Computed values

Calculations on Sc3SiTe2 [C2/m] with r2SCAN+rVV10 yield a volume of 23.6 Å³ per atom.
With r2SCAN+rVV10, we obtain for I4/mcm Co2B(110) on Fm-3m KI(100) a shortest distance across of 2.69 Å and an interface dipole of 2.28 eV.